Simulation summary

Hf-site Co in hafnon (hafnium silicate) (charge -2, spin 3/2, about Cs symmetry, nucleus: Co with 6 O at 2.05 to 2.33 Å, part of the defect and with the most spin) was studied in DFT-HSE06 (remark: transition-metal guests' couplings missed their lab check; the orbital term is left out, and may be large), where its A_iso(⁵⁹Co) equals -176 MHz and its axial part (A∥ − A_iso)/2 of the ⁵⁹Co hyperfine coupling equals -12.3 MHz.